DD-PBE0 on HSE06 geometries run on monoclinic zirconia in P2_1/c, complex of substitutional Ga on the Zr site and substitutional Nb on the Zr site, charge +1, spin 1/2, about C1 symmetry, nucleus: Zr with 7 O at 2.04 to 2.27 Å, 2.27 Å from the atom with the most spin (remark: a lower, rearranged state exists; the isotropic part lacks core polarization) finished: axial ⁹¹Zr hyperfine coupling b (A∥ = a + 2b) = 0.60 MHz
PBEsol on HSE06 geometries run on ordered Hf0.5Zr0.5O2 in Pc, complex of substitutional La on the Hf site and a vacant O site, polar orthorhombic phase, Hf and Zr in alternate (001) planes, charge -2, spin 1/2, on the O site with 2 Hf and 1 Zr at a mean 2.11 Å, about C1 symmetry, nucleus: Zr with 7 O at 2.00 to 2.29 Å, with the most spin (remark: hardly checked against measurements for such a metal; the orbital term is left out, and may be large; the isotropic part lacks core polarization) finished: axial ⁹¹Zr hyperfine coupling b (A∥ = a + 2b) = -9.09 MHz